First-principles data

| crystal | symmetry | theory | density ρ [g/cm³] | energy relative to the most stable decomposition products [meV/atom] | cohesive energy of the solid [eV per atom] |
|---|---|---|---|---|---|
| Ga4SiS8 | F-43m | r2SCAN+rVV10 | 3.81 | 184 | 3.81 |